DFT results

Crystal & Symmetry & Theory & Result \\
\hline
cubic MgPd$_2$In & No. 225 & r2SCAN meta-GGA & plasma frequency ω$_p$ 7.97 eV; v$_F$,rms 10.7 ×10⁵ m/s; product of resistivity and mean free path 8.39 ×10⁻¹⁶ Ω m² \\
HfTiMn & Amm2 & r2SCAN meta-GGA & plasma frequency ω$_p$ 1.38 eV; v$_F$,rms 1.11 ×10⁵ m/s; product of resistivity and mean free path 32.2 ×10⁻¹⁶ Ω m²; minimum plasma energy ħω_p 1.34 eV; maximum Drude plasma frequency 1.41 eV; figure of merit ρλ along the optimal transport axis 30.6 ×10⁻¹⁶ Ω m² \\
tetragonal LaNi$_2$GeAs & No. 129 & r2SCAN meta-GGA & plasma frequency ω$_p$ 4.36 eV; v$_F$,rms 5.08 ×10⁵ m/s; product of resistivity and mean free path 13.7 ×10⁻¹⁶ Ω m²; minimum plasma energy ħω_p 3.62 eV; maximum Drude plasma frequency 4.68 eV; figure of merit ρλ along the optimal transport axis 11.6 ×10⁻¹⁶ Ω m² \\
tetragonal Mg$_3$MnPd$_4$ & No. 123 & r2SCAN meta-GGA & plasma frequency ω$_p$ 5.31 eV; v$_F$,rms 7.90 ×10⁵ m/s; product of resistivity and mean free path 14.6 ×10⁻¹⁶ Ω m²; minimum plasma energy ħω_p 4.67 eV; maximum Drude plasma frequency 6.40 eV; figure of merit ρλ along the optimal transport axis 10.9 ×10⁻¹⁶ Ω m² \\
CoRhPd & Cmcm & r2SCAN meta-GGA & plasma frequency ω$_p$ 5.39 eV; v$_F$,rms 4.70 ×10⁵ m/s; product of resistivity and mean free path 9.58 ×10⁻¹⁶ Ω m²; minimum plasma energy ħω_p 4.58 eV; maximum Drude plasma frequency 6.37 eV; figure of merit ρλ along the optimal transport axis 6.72 ×10⁻¹⁶ Ω m² \\
Ba2CaRuO6 & Fm-3m & r2SCAN meta-GGA & plasma frequency ω$_p$ 1.31 eV; v$_F$,rms 1.24 ×10⁵ m/s; product of resistivity and mean free path 37.7 ×10⁻¹⁶ Ω m²; current spin polarization 100 % \\
orthorhombic Ca$_3$Pd$_2$In$_2$ & No. 57 & r2SCAN meta-GGA & plasma frequency ω$_p$ 2.36 eV; v$_F$,rms 3.60 ×10⁵ m/s; product of resistivity and mean free path 35.0 ×10⁻¹⁶ Ω m²; minimum plasma energy ħω_p 1.76 eV; maximum Drude plasma frequency 3.00 eV; figure of merit ρλ along the optimal transport axis 23.1 ×10⁻¹⁶ Ω m² \\
orthorhombic Ca$_2$Pt$_6$GeAs & No. 59 & r2SCAN meta-GGA & plasma frequency ω$_p$ 3.53 eV; v$_F$,rms 4.47 ×10⁵ m/s; product of resistivity and mean free path 19.9 ×10⁻¹⁶ Ω m²; minimum plasma energy ħω_p 3.24 eV; maximum Drude plasma frequency 3.95 eV; figure of merit ρλ along the optimal transport axis 17.0 ×10⁻¹⁶ Ω m² \\
TaCo3Ga2 & P-3m1 & r2SCAN meta-GGA & plasma frequency ω$_p$ 2.11 eV; v$_F$,rms 3.10 ×10⁵ m/s; product of resistivity and mean free path 40.5 ×10⁻¹⁶ Ω m²; minimum plasma energy ħω_p 2.01 eV; maximum Drude plasma frequency 2.31 eV; figure of merit ρλ along the optimal transport axis 39.7 ×10⁻¹⁶ Ω m² \\
cubic TiTaMoCo & No. 216 & r2SCAN meta-GGA & plasma frequency ω$_p$ 3.73 eV; v$_F$,rms 4.77 ×10⁵ m/s; product of resistivity and mean free path 17.8 ×10⁻¹⁶ Ω m² \\
triclinic Pd$_4$AgAu$_2$ & No. 1 & r2SCAN meta-GGA & plasma frequency ω$_p$ 3.68 eV; v$_F$,rms 3.24 ×10⁵ m/s; product of resistivity and mean free path 14.7 ×10⁻¹⁶ Ω m²; minimum plasma energy ħω_p 3.20 eV; maximum Drude plasma frequency 4.14 eV; figure of merit ρλ along the optimal transport axis 12.1 ×10⁻¹⁶ Ω m² \\
hexagonal Sc$_3$Ir$_3$Ge$_2$Si & No. 189 & r2SCAN meta-GGA & plasma frequency ω$_p$ 4.36 eV; v$_F$,rms 6.82 ×10⁵ m/s; product of resistivity and mean free path 18.9 ×10⁻¹⁶ Ω m²; minimum plasma energy ħω_p 1.64 eV; maximum Drude plasma frequency 7.18 eV; figure of merit ρλ along the optimal transport axis 7.31 ×10⁻¹⁶ Ω m² \\
Ni2HfAl & P63/mmc & r2SCAN meta-GGA & plasma frequency ω$_p$ 4.51 eV; v$_F$,rms 4.21 ×10⁵ m/s; product of resistivity and mean free path 11.0 ×10⁻¹⁶ Ω m²; minimum plasma energy ħω_p 3.62 eV; maximum Drude plasma frequency 4.89 eV; figure of merit ρλ along the optimal transport axis 9.49 ×10⁻¹⁶ Ω m² \\
monoclinic AgIn$_8$Bi$_2$ & No. 12 & r2SCAN meta-GGA & plasma frequency ω$_p$ 5.47 eV; v$_F$,rms 8.44 ×10⁵ m/s; product of resistivity and mean free path 14.8 ×10⁻¹⁶ Ω m²; minimum plasma energy ħω_p 5.01 eV; maximum Drude plasma frequency 6.05 eV; figure of merit ρλ along the optimal transport axis 13.0 ×10⁻¹⁶ Ω m² \\
ZrPd3Zn2 & P4/mmm & r2SCAN meta-GGA & plasma frequency ω$_p$ 4.85 eV; v$_F$,rms 5.92 ×10⁵ m/s; product of resistivity and mean free path 13.2 ×10⁻¹⁶ Ω m²; minimum plasma energy ħω_p 4.40 eV; maximum Drude plasma frequency 5.06 eV; figure of merit ρλ along the optimal transport axis 11.2 ×10⁻¹⁶ Ω m² \\
monoclinic Ag$_5$GaSn & No. 15 & r2SCAN meta-GGA & plasma frequency ω$_p$ 5.72 eV; v$_F$,rms 9.06 ×10⁵ m/s; product of resistivity and mean free path 14.7 ×10⁻¹⁶ Ω m²; minimum plasma energy ħω_p 4.91 eV; maximum Drude plasma frequency 6.41 eV; figure of merit ρλ along the optimal transport axis 12.5 ×10⁻¹⁶ Ω m² \\
Ba2Pd4InSb3 & P-4m2 & r2SCAN meta-GGA & plasma frequency ω$_p$ 4.07 eV; v$_F$,rms 5.30 ×10⁵ m/s; product of resistivity and mean free path 16.6 ×10⁻¹⁶ Ω m²; minimum plasma energy ħω_p 2.60 eV; maximum Drude plasma frequency 4.63 eV; figure of merit ρλ along the optimal transport axis 13.0 ×10⁻¹⁶ Ω m² \\
monoclinic Fe$_3$IrPt$_6$ & No. 11 & r2SCAN meta-GGA & plasma frequency ω$_p$ 2.84 eV; v$_F$,rms 2.47 ×10⁵ m/s; product of resistivity and mean free path 19.5 ×10⁻¹⁶ Ω m²; minimum plasma energy ħω_p 2.37 eV; maximum Drude plasma frequency 3.08 eV; figure of merit ρλ along the optimal transport axis 15.3 ×10⁻¹⁶ Ω m² \\
orthorhombic ScHfB$_4$ & No. 71 & r2SCAN meta-GGA & plasma frequency ω$_p$ 5.33 eV; v$_F$,rms 7.62 ×10⁵ m/s; product of resistivity and mean free path 13.5 ×10⁻¹⁶ Ω m²; minimum plasma energy ħω_p 5.08 eV; maximum Drude plasma frequency 5.51 eV; figure of merit ρλ along the optimal transport axis 12.9 ×10⁻¹⁶ Ω m² \\
cubic ScTiPdPt & No. 216 & r2SCAN meta-GGA & plasma frequency ω$_p$ 4.93 eV; v$_F$,rms 3.99 ×10⁵ m/s; product of resistivity and mean free path 8.15 ×10⁻¹⁶ Ω m² \\
orthorhombic YMg$_2$ZnSn$_2$ & No. 26 & r2SCAN meta-GGA & plasma frequency ω$_p$ 3.23 eV; v$_F$,rms 5.09 ×10⁵ m/s; product of resistivity and mean free path 26.0 ×10⁻¹⁶ Ω m²; minimum plasma energy ħω_p 2.63 eV; maximum Drude plasma frequency 3.72 eV; figure of merit ρλ along the optimal transport axis 19.2 ×10⁻¹⁶ Ω m² \\
tetragonal Y$_2$Ag$_2$In & No. 127 & r2SCAN meta-GGA & plasma frequency ω$_p$ 3.99 eV; v$_F$,rms 4.23 ×10⁵ m/s; product of resistivity and mean free path 14.3 ×10⁻¹⁶ Ω m²; minimum plasma energy ħω_p 3.31 eV; maximum Drude plasma frequency 5.07 eV; figure of merit ρλ along the optimal transport axis 9.08 ×10⁻¹⁶ Ω m² \\
Nb6MnIn & Pm-3 & r2SCAN meta-GGA & plasma frequency ω$_p$ 2.99 eV; v$_F$,rms 3.31 ×10⁵ m/s; product of resistivity and mean free path 20.0 ×10⁻¹⁶ Ω m²; current spin polarization 45 % \\
tetragonal Ba$_2$AgAu$_3$Bi$_4$ & No. 115 & r2SCAN+rVV10 & plasma frequency ω$_p$ 3.87 eV; v$_F$,rms 6.62 ×10⁵ m/s; product of resistivity and mean free path 23.9 ×10⁻¹⁶ Ω m²; minimum plasma energy ħω_p 2.08 eV; maximum Drude plasma frequency 4.50 eV; figure of merit ρλ along the optimal transport axis 18.1 ×10⁻¹⁶ Ω m² \\
Mg4PdIn2 & Cmmm & r2SCAN meta-GGA & plasma frequency ω$_p$ 5.42 eV; v$_F$,rms 9.05 ×10⁵ m/s; product of resistivity and mean free path 16.0 ×10⁻¹⁶ Ω m²; minimum plasma energy ħω_p 4.72 eV; maximum Drude plasma frequency 5.90 eV; figure of merit ρλ along the optimal transport axis 13.4 ×10⁻¹⁶ Ω m² \\
rhombohedral La$_8$AsSe$_4$S$_3$ & No. 166 & r2SCAN+rVV10 & plasma frequency ω$_p$ 3.44 eV; v$_F$,rms 5.07 ×10⁵ m/s; product of resistivity and mean free path 22.3 ×10⁻¹⁶ Ω m²; minimum plasma energy ħω_p 2.90 eV; maximum Drude plasma frequency 3.68 eV; figure of merit ρλ along the optimal transport axis 19.8 ×10⁻¹⁶ Ω m² \\
Sc6NiRu5 & Immm & r2SCAN meta-GGA & plasma frequency ω$_p$ 5.86 eV; v$_F$,rms 6.37 ×10⁵ m/s; product of resistivity and mean free path 9.62 ×10⁻¹⁶ Ω m²; minimum plasma energy ħω_p 5.43 eV; maximum Drude plasma frequency 6.34 eV; figure of merit ρλ along the optimal transport axis 8.26 ×10⁻¹⁶ Ω m² \\
orthorhombic Pd$_5$GaAl$_2$ & No. 55 & r2SCAN meta-GGA & plasma frequency ω$_p$ 3.72 eV; v$_F$,rms 4.47 ×10⁵ m/s; product of resistivity and mean free path 17.9 ×10⁻¹⁶ Ω m²; minimum plasma energy ħω_p 3.51 eV; maximum Drude plasma frequency 4.02 eV; figure of merit ρλ along the optimal transport axis 15.0 ×10⁻¹⁶ Ω m² \\
tetragonal RuRhPt$_6$ & No. 123 & r2SCAN meta-GGA & plasma frequency ω$_p$ 4.50 eV; v$_F$,rms 3.01 ×10⁵ m/s; product of resistivity and mean free path 8.17 ×10⁻¹⁶ Ω m²; minimum plasma energy ħω_p 4.38 eV; maximum Drude plasma frequency 4.56 eV; figure of merit ρλ along the optimal transport axis 7.92 ×10⁻¹⁶ Ω m² \\
tetragonal Lu$_3$NiRh$_2$ & No. 123 & r2SCAN meta-GGA & plasma frequency ω$_p$ 4.88 eV; v$_F$,rms 5.99 ×10⁵ m/s; product of resistivity and mean free path 13.3 ×10⁻¹⁶ Ω m²; minimum plasma energy ħω_p 4.23 eV; maximum Drude plasma frequency 5.97 eV; figure of merit ρλ along the optimal transport axis 9.76 ×10⁻¹⁶ Ω m² \\
orthorhombic LaAu$_3$Al$_3$ & No. 59 & r2SCAN meta-GGA & plasma frequency ω$_p$ 4.29 eV; v$_F$,rms 5.57 ×10⁵ m/s; product of resistivity and mean free path 16.7 ×10⁻¹⁶ Ω m²; minimum plasma energy ħω_p 3.54 eV; maximum Drude plasma frequency 5.02 eV; figure of merit ρλ along the optimal transport axis 12.7 ×10⁻¹⁶ Ω m² \\
monoclinic Nb$_6$W$_2$Mo & No. 12 & r2SCAN meta-GGA & plasma frequency ω$_p$ 6.97 eV; v$_F$,rms 5.77 ×10⁵ m/s; product of resistivity and mean free path 6.49 ×10⁻¹⁶ Ω m²; minimum plasma energy ħω_p 6.32 eV; maximum Drude plasma frequency 7.85 eV; figure of merit ρλ along the optimal transport axis 5.12 ×10⁻¹⁶ Ω m² \\